- α-cristobalite SiO2 (101) with silanol number α_OH = 4.9 nm⁻² (single silanols), C atom (bonded to 3 H and Al; C-Al 1.96 Å) of intact adsorbed AlMe2Cl, surface concentration Γ = 0.61 nm⁻²: HSE06 ΔSCF on r2SCAN+rVV10 geometries (remark: its lab check passed, but had no case like this) core-level C 1s binding energy (from the vacuum level of the adsorbate-free surface, calibrated to one measured line) 289.03 eV